Simulation summary

crystal	case	functional	remark	ZPE(TS) − ZPE(initial state), H isotope [eV]	ZPE correction to the forward barrier (D) [eV]	zero-point shift of the backward barrier, protium [eV]	ΔE_ZPE,rev (D) [eV]	zero-point energy correction to the reaction energy, with hydrogen [eV]	ZPE correction to the reaction energy (D) [eV]
N-Ga3 dangling bond near the polar Al0.25Ga0.75N/Si3N4 interfaces	0.9 Å into the Al0.25Ga0.75N from interface 2, the N face, (000-1), of Al0.25Ga0.75N against Si3N4, total charge 0, reaction: N-H + H′2 → N-H′ + HH′	DFT-r2SCAN	one path at one site in one model; an end point may not be fully relaxed; more than one step, with one saddle converged; the path dips below its end; only H's modes are counted; not checked against measurements	-0.035	-0.024	-0.033	-0.023	-0.002	-0.001
near-interface dangling-bond defect on a Si atom bonded to three O atoms, in SiO2 on (001) silicon (model 3)	3.6 Å into the amorphous SiO2 from interface 2, total charge 0, reaction: Si• + HF → Si-F + H	DFT-r2SCAN	one path at one site in one model; the released atom ends up bonded, not free; only H's modes are counted; not checked against measurements	-0.182	-0.129	-0.120	-0.085	-0.062	-0.044
regular O site near the interface between amorphous InGaZnO4 and amorphous SiO2 on top of it	3.1 Å into the amorphous InGaZnO4 from interface 2, total charge +1, reaction: O-H → H on another O, sought towards the channel's middle	DFT-r2SCAN	one path at one site in one model; the reactants have a lower arrangement; only H's modes are counted; not checked against measurements	-0.130	-0.092	-0.130	-0.092	-0.001	-0.001
near-interface V_O, a-Al2O3 on bixbyite In2O3(001)	0.1 Å into the amorphous Al2O3 from interface 1, total charge +2, reaction: H in the O vacancy + H on a nearby anion → the vacancy + H2	DFT-r2SCAN	one path at one site in one model; an end point may not be fully relaxed; may include a change elsewhere in the stack; more than one step, with one saddle converged; the path dips below its end; the reactants have a lower arrangement; only H's modes are counted; not checked against measurements	-0.133	-0.094	-0.058	-0.041	-0.075	-0.053
Si dangling bond bonded to two C atoms and one N atom near the interface between nitrided SiO2 and 4H-SiC(11-20)	0.6 Å into the 4H-SiC from interface 1, total charge 0, reaction: Si-H → H in one of that atom's back bonds	DFT-r2SCAN	one path at one site in one model; the bonds that change differ from those named; only H's modes are counted; the same calculation in HSE06 missed its lab check	-0.056	-0.040	-0.086	-0.061	0.030	0.021
N vacancy near the heterointerface of Al0.25Ga0.75N grown pseudomorphically on GaN(0001)	1.0 Å into the Al0.25Ga0.75N from interface 1, the Ga face, (0001), of GaN against Al0.25Ga0.75N, total charge +2, reaction: H in the N vacancy → the vacancy + H on a nearby anion	DFT-r2SCAN	one path at one site in one model; the products have a lower arrangement; only H's modes are counted; not checked against measurements	0.015	0.010	-0.158	-0.112	0.173	0.122
ordinary Si–O bond in the vicinity of the interface of amorphous HfO2 on amorphous SiO2	1.3 Å into the amorphous SiO2 from interface 1, total charge 0, reaction: Si-O + H2O → Si-OH + H-O	DFT-r2SCAN	one path at one site in one model; only H's modes are counted; not checked against measurements	-0.037	-0.026	-0.028	-0.020	-0.009	-0.006
a Si dangling bond (backed by two N and one O) near the interface of Si4O5N2 on Si(001)	4.1 Å into the amorphous Si4O5N2 from interface 1, total charge 0, reaction: Si-H + H2O → Si-OH + H2	DFT-r2SCAN	one path at one site in one model; an end point may not be fully relaxed; more than one step, with one saddle converged; only H's modes are counted, with one too many at the saddle; not checked against measurements	-0.002	-0.001	0.203	0.144	-0.205	-0.145
regular O site near the interface between amorphous In3GaZn2O8 and amorphous HfO2 on top of it	0.4 Å into the amorphous HfO2 from interface 1, total charge +1, reaction: O-H → H on another O, sought towards the channel's middle	DFT-r2SCAN	one path at one site in one model; the start is hardly a minimum; only H's modes are counted, with one too many at the saddle; not checked against measurements	-0.068	-0.048	-0.077	-0.054	0.009	0.007
•N=Si2 center near the interface of Si2N2O on Si(001)	0.9 Å into the amorphous Si2N2O from interface 1, total charge +1, reaction: N-H + H in a bond of the channel → bare N + H2	DFT-r2SCAN	one path at one site in one model; a route with other bond changes is lower; an end point may not be fully relaxed; more than one step, with one saddle converged; only H's modes are counted; not checked against measurements	-0.165	-0.117	-0.033	-0.023	-0.132	-0.093
Ge dangling-bond defect of the Ge_2O≡Ge type near the interface of SiO2 on Ge(001)	0.6 Å into the Ge from interface 1, total charge 0, reaction: Ge• + H2 → Ge-H + H	DFT-r2SCAN	one path at one site in one model; the released atom ends up bonded, not free; only H's modes are counted; not checked against measurements	-0.099	-0.070	-0.120	-0.085	0.021	0.015
regular O atom near the interface of Al2O3 on cation-terminated In0.5Ga0.5As(001)	0.6 Å into the amorphous Al2O3 from interface 2, the lower cation-terminated (001) face of In0.5Ga0.5As against Al2O3, total charge +1, reaction: H in a bond of the channel → H on the interface's O	DFT-r2SCAN	one path at one site in one model; the bonds that change differ from those named; only H's modes are counted; not checked against measurements	-0.074	-0.052	-0.194	-0.137	0.120	0.085